{"compound": "AlIn2Se2S2", "space_group": "C2/m", "method": "SG4", "formation enthalpy [eV/atom]": -0.57}
{"compound": "SrMgCu₂Ga₂", "space_group": "P3̄m1", "method": "DFT-PBEsol", "formation enthalpy [eV/atom]": -0.30}
{"compound": "Sb₃AlSe₂S₂Te₂", "space_group": "Cm", "method": "DFT (LDA)", "remark": "doubtful: it includes the strain energy of another functional's geometry", "formation enthalpy [eV/atom]": -0.34}
{"compound": "ScZr2Al", "space_group": "P4/mmm", "method": "DFT-PBEsol", "formation enthalpy [eV/atom]": -0.21}
{"compound": "LiFeF₆", "space_group": "P312", "method": "DFT-r2SCAN", "formation enthalpy [eV/atom]": -2.31}
{"compound": "MgTiNi₂", "space_group": "Fm3̄m", "method": "DFT-r2SCAN", "formation enthalpy [eV/atom]": -0.27}
{"compound": "Sc₂Zn₃Ge", "space_group": "R3̄m", "method": "DFT-PBEsol", "formation enthalpy [eV/atom]": -0.45}
{"compound": "HfWN₂", "space_group": "P6̄m2", "method": "DFT-r2SCAN", "formation enthalpy [eV/atom]": -0.85}